First-principles data

## Co₄PtNi₃ (C2/m)
r2SCAN meta-GGA results
magnetization M: 1.25 μ_B/atom

## Hf₃TaFe₄ (P4/mmm)
HSE06 hybrid DFT results
magnetization M: 0.17 μ_B/atom

## KMnVF₆ (P312), -1% (0001) biaxial strain
GGA-PBEsol results
magnetization M: 0.78 μ_B/atom

## Ba₂LaIrO₆ (C2/m), +1% (001) biaxial strain
HSE06 hybrid DFT results
magnetization M: 0.20 μ_B/atom

## UAs₂ (Pnma)
HSE06 hybrid DFT results
magnetization M: 0.67 μ_B/atom

## FeMnO₃ (P2₁/m)
r2SCAN meta-GGA results
magnetization M: 1.40 μ_B/atom

## Fe₂Se₃ (R3̄)
GGA-PBEsol results
magnetization M: 0.38 μ_B/atom

## Ti4CrC2N3 (I4mm)
HSEsol results
remark: not the ground state
magnetization M: 0.26 μ_B/atom

## WTi₃O₈ (Immm), +2.4% (001) biaxial strain
OFR2 results
magnetization M: 0.16 μ_B/atom

## Fe₃Ir (P4/mmm), +3.6% (001) biaxial strain
HSE06 hybrid DFT results
magnetization M: 2.53 μ_B/atom

## Eu₂Pt₆Si (C2/m)
r2SCAN meta-GGA results
magnetization M: 1.49 μ_B/atom

## Rb2NaFeBr6 (Immm), spins parallel
optPBE-vdW results
magnetization M: 0.50 μ_B/atom